First-principles data

| crystal | symmetry | method | result |
|---|---|---|---|
| C<sub>14</sub>H<sub>18</sub>N<sub>6</sub> | P-1 | HSE06 hybrid DFT | calculated lowest direct bandgap 5.22 eV; calculated band gap in the presence of spin-orbit coupling 5.03 eV |
| Rb3Ca2Cl2F5 | I4/mmm | HSE06 hybrid DFT | calculated lowest direct bandgap 6.94 eV; calculated band gap in the presence of spin-orbit coupling 6.89 eV |
| MoW<sub>3</sub>Se<sub>2</sub>S<sub>6</sub> | P-6m2 | HSE06 hybrid DFT | calculated lowest direct bandgap 1.06 eV; calculated band gap in the presence of spin-orbit coupling 0.77 eV; calculated direct band gap with SOC 0.77 eV |
| GaSrSbO | P6<sub>3</sub>mc | HSE06 hybrid DFT | calculated lowest direct bandgap 2.03 eV; calculated band gap in the presence of spin-orbit coupling 1.45 eV; calculated direct band gap with SOC 1.80 eV |
| PuPaO<sub>4</sub> | R-3m | r2SCAN meta-GGA | calculated lowest direct bandgap 0.55 eV; calculated band gap in the presence of spin-orbit coupling 0.18 eV |
| clinopyroxene FeCaGe<sub>2</sub>O<sub>6</sub> | - | HSE06 hybrid DFT | calculated lowest direct bandgap 1.98 eV |
| Ca<sub>2</sub>V<sub>2</sub>O<sub>9</sub> | C2/c | HSE06 hybrid DFT | calculated lowest direct bandgap 4.12 eV |
| PbHF<sub>3</sub> | P2<sub>1</sub>/m | HSE06 hybrid DFT | calculated lowest direct bandgap 6.22 eV; calculated band gap in the presence of spin-orbit coupling 5.40 eV; calculated direct band gap with SOC 5.77 eV |